Calculated properties

We ran optPBE-vdW on a Si-on-Al substitution (Si_Al) in HfGaAl2 (space group I4/mmm) (1 in 18) (remark: doubtful: it includes the strain energy of another functional's geometry) and found that its ΔE_sub is 0.06 eV.
When a vanadium-on-W substitution in TaW2 (space group I4/mmm) (1 in 18) is calculated with PBEsol, the ΔE_sub is 0.24 eV.
When a Br-on-I substitution (Br_I) in Li3ClI2 (space group Imm2) (1 in 10) is calculated with MACE-MPA-0 (machine-learned potential), the ΔE_sub is -0.66 eV.
We ran r²SCAN on a Ga-on-Pb substitution (Ga_Pb) (8-fold site) in orthorhombic PbZrO3 (1 in 8) and found that its ΔE_sub is 0.87 eV.
When a Ga-on-Si substitution (Ga_Si) in Ta2Ni2GeSi (space group Pmc21) (1 in 4) is calculated with PET-OMat-S (machine-learned potential), the ΔE_sub is 1.17 eV.
We ran WC on Cl substituting for S in LaAuS2 (space group Pnnm) (1 in 16) (remark: doubtful: it includes the strain energy of another functional's geometry) and found that its ΔE_sub is 0.42 eV.
When a Ge-on-Mg substitution (Ge_Mg) in AlB2-type MgB2 (1 in 8) is calculated with HSE06, the ΔE_sub is 2.06 eV.
When I substituting for Se in La3BiSe2 (space group P-3m1) (1 in 8) is calculated with r²SCAN, the ΔE_sub is 1.91 eV.
When an I-on-Te substitution (I_Te) (12-fold site) in keithconnite (Pd20Te7) (1 in 14) is calculated with r2SCAN+rVV10, the ΔE_sub is 1.15 eV.
We ran r²SCAN on a Te-on-S substitution (Te_S) (site 2 of 4) in Mg2Cd3S4Se (space group Imm2) (1 in 20) and found that its ΔE_sub is 0.77 eV.
When a Zn-on-In substitution (Zn_In) in AuInSn (space group F-43m) (1 in 8) is calculated with LDA (remark: doubtful: it includes the strain energy of another functional's geometry), the ΔE_sub is 0.31 eV.
We ran r²SCAN on Na substituting for Cu in chalcopyrite CuGaSe2 (space group I-42d) (1 in 8) and found that its ΔE_sub is -1.12 eV.
When a Zr-on-Ti substitution (Zr_Ti) in TiCuSn4 (space group P4/mcc) (1 in 4) is calculated with HSE06 (remark: doubtful: it includes the strain energy of another functional's geometry), the ΔE_sub is 0.02 eV.
We ran HSE06 on a Ni-on-Cr substitution (Ni_Cr) in V5W2Cr (space group I4/mmm) (1 in 4) and found that its ΔE_sub is -1.31 eV.
When a Ni-on-Sn substitution (Ni_Sn) in Cu3Au-type Pt3Sn (1 in 8) is calculated with r²SCAN, the ΔE_sub is 1.61 eV.
We ran r²SCAN on Sn substituting for In in Mg2Ag2In (space group P4/mbm) (1 in 6) and found that its ΔE_sub is 0.26 eV.
We ran r2SCAN+rVV10+SOC on a vanadium-on-Ti substitution (12-fold site) in Ti6MnP2 (space group P31m) (1 in 18) (remark: doubtful: it includes the strain energy of another functional's geometry) and found that its ΔE_sub is -0.01 eV.
When Cd substituting for Pd in Ag2PdSn (space group P-6m2) (1 in 9) is calculated with PBEsol, the ΔE_sub is -0.85 eV.
When V substituting for Mo in a sheet of WMoS4 (1 in 6) is calculated with PBEsol, the ΔE_sub is 0.29 eV.
We ran r2SCAN+D4 on an O-on-N substitution (O_N) (site 3 of 3) in B3N2P (space group C222) (1 in 8) and found that its ΔE_sub is -0.51 eV.
We ran PBEsol on a Ni-on-Co substitution (Ni_Co) (12-fold site) in Ti4Co7Ge3Si3 (space group R3m) (1 in 14) and found that its ΔE_sub is 0.14 eV.
We ran HSE06 on Al substituting for Cu (site 1 of 2) in kesterite Cu2ZnSnSe4 (space group I-4) (1 in 8) (remark: doubtful: it includes the strain energy of another functional's geometry) and found that its ΔE_sub is 0.73 eV.
We ran LDA on a Hf-on-Ga substitution (Hf_Ga) (6-fold site) in β-Ga2O3 (space group C2/m) (1 in 12) (remark: doubtful: it includes the strain energy of another functional's geometry) and found that its ΔE_sub is -3.01 eV.
When a W-on-Ti substitution (W_Ti) (site 2 of 2) in TiTaC2 (space group P2/m) (1 in 6) is calculated with r²SCAN, the ΔE_sub is 2.43 eV.